First-principles data

| compound | space group | theory | unscreened plasma frequency [eV] | v_F,rms [×10⁵ m/s] | ρλ [×10⁻¹⁶ Ω m²] | minimum plasma frequency [eV] | Drude plasma energy (maximum over directions) [eV] | resistivity × MFP along the best axis [×10⁻¹⁶ Ω m²] |
|---|---|---|---|---|---|---|---|---|
| Sc3ZrTi2N6 | C2/m | r2SCAN | 5.51 | 6.41 | 10.8 | 5.33 | 5.63 | 10.5 |